DFT results

| Crystal | Symmetry | System | Theory | Remark | Result | experimental value |
|---|---|---|---|---|---|---|
| VHfNbC3 | P3m1 | (11-20) face, thickness t = 6.2 Å | r²SCAN | - | mean distance to the nearest neighbour 2.032 Å; distance between the film's outermost nuclei 4.806 Å; shortest distance between two atoms 1.903 Å | - |
| MgLaAgIn | F-43m | (110) surface, 7.7 Å film | r²SCAN | - | computed band gap 0.00 eV | - |
| TaCuAl6 | P4/mmm | neutral Al vacancy (next to 8 Al and 4 Cu), 32-atom cell | r²SCAN | - | density of states within about 0.4 eV of the Fermi level 0.458 states/eV per atom | - |
| IrNiCu4 | P4/mmm | (101) surface, 10.1 Å film | GGA-PBEsol | - | surface energy 2.15 J/m2 | - |
| W2S5O | I4/mmm | - | PET-OMAD-S (machine-learned potential) | - | bulk modulus 117 GPa | - |
| BaBiO3 | P-1 | - | TM | - | density of states within about 0.4 eV of the Fermi level 0.056 states/eV per atom | - |
| CoPSe | P213 | (001) surface, 11.0 Å film | HSEsol | - | ionization energy 5.63 eV | - |
| AuBi | P6_3/mmc | (10-10) face, thickness t = 11.9 Å | GGA-PBEsol | - | density of states within about 0.2 eV of the Fermi level 0.404 states/eV per atom | - |
| Ag7Al3 | P-1 | - | N12 | doubtful | density of states within about 0.2 eV of the Fermi level 0.238 states/eV per atom | - |
| BaMoO4 | I41/amd | P substituting for O, 1 in 32 | GGA-PBEsol | doubtful | computed widest gap near the Fermi level 1.623 eV | undoped BaMoO4 (scheelite, I41/a): optical gap = 4.5 eV (powder, ball-milled 5 h at 500 rpm, crystallite size 24 nm, UV-Vis absorption) |
| Cs2HfF4Cl2 | C2/m | neutral Cl vacancy, 36-atom cell | HSE | - | mean outward shift of the defect site's first shell of neighbours -0.048 Å; largest shift of a host atom 0.128 Å | - |
| TlSe-type In0.5Ga0.5Se | - | - | HSE | - | density of states within about 0.4 eV of the Fermi level 0.101 states/eV per atom | - |